When (O2)FeF6 (P-1) is calculated with r²SCAN+rVV10, the ΔHf is -1.41 eV atom⁻¹.
We ran GW (G₀W₀@r²SCAN) on Y6UO12 (R-3, #148) and found that its computed minimum direct band gap is 4.07 eV, its bandgap calculated with spin–orbit coupling (SOC) is 3.87 eV and its computed direct gap Eg,dir with spin-orbit coupling included is 3.91 eV.
We ran r²SCAN+rVV10 with HSE06 band edges on As on a lattice site in tellurium (R-3, #148) (in the growth limit that most favours this defect) (remark: further charges may be stable) and found that its formation energy with the Fermi level at midgap is 0.29 eV.
We ran r²SCAN+rVV10 with HSE06 band edges on Ge on the N site in Ba2GaGeN (P21/m, #11) (in the growth limit that most favours this defect) and found that its formation energy in the 0 charge state with the Fermi level at the valence band maximum is 1.89 eV and its formation energy in the -1 charge state with the Fermi level at the valence band maximum is 2.24 eV.
When In0.1875Al0.8125N/GaN on ZnO(0001) is calculated with HSE06 + SOC (remark: this method failed a lab check: barrier for holes), the valence band offset Ev(In0.1875Al0.8125N) − Ev(GaN) is -0.360 eV.
When ScFePt2 (P4/mmm, #123) is calculated with r²SCAN + SOC, the orbital moment of Fe for c-axis magnetisation is 0.061 μ_B and the μ_orb of Fe (spins ∥ a) is 0.048 μ_B.
When Rb2CdCrCl6 (I4/mmm) is calculated with r²SCAN + SOC, the μ_orb of Cr (spins ∥ a) is -0.010 μ_B.
When TiTaCrRu (P4mm) is calculated with r²SCAN + SOC, the orbital moment of Ru for c-axis magnetisation is 0.005 μ_B.
When MnTeSe4 (C2/m, #12) is calculated with r²SCAN + SOC, the orbital moment of Mn with magnetisation in the [0.52 0 1] direction is 0.040 μ_B.
We ran HSE06 on La3MnN5 (I4/mcm, #140) and found that its largest absolute integrated magnetization in any Mn atomic sphere is 0.98 μ_B.
When interstitial Al in GaAlP2 (I-42d, #122) is calculated with r²SCAN with HSE06 band edges, the (3+/+) thermodynamic transition level above the valence band edge is 0.72 eV and the (3+/+) thermodynamic transition level below the conduction band edge is 1.57 eV.
We ran r²SCAN on WNiPt2 (Pmmm, #47) and found that its asymmetry parameter of the electric field gradient at W is 0.51.
When Sc2IrSi (Amm2, #38) is calculated with r²SCAN, the principal EFG component Vzz at the Ir site is -21.1 ×10²¹ V/m², the asymmetry parameter of the electric field gradient at Ir is 0.76, the magnitude of the Ir quadrupole coupling constant is 417 MHz, the highest zero-field quadrupole resonance frequency of the Ir nuclei is 228 MHz, the principal EFG component Vzz at the Si site is 0.35 ×10²¹ V/m² and the asymmetry parameter of the electric field gradient at Si is 0.38.
When P4/nmm LaCuOSe (102)/Pbca ZnSb (010) is calculated with r²SCAN+rVV10 with HSE06 band edges (remark: this method missed its lab check), the conduction band offset Ec(LaCuOSe) − Ec(ZnSb) is 1.32 eV.
We ran r²SCAN + SOC on Z-phase CrNbN and found that its orbital moment of Cr for c-axis magnetisation is -0.008 μ_B and its μ_orb of Cr (spins ∥ a) is -0.003 μ_B.
We ran r²SCAN+rVV10 on NaTl3Pu2Se6 (C2/m, #12) and found that its Se 4p electron count per atom (filled states) is 4.4 and its occupied Se 4p band center relative to the valence band maximum is -1.87 eV.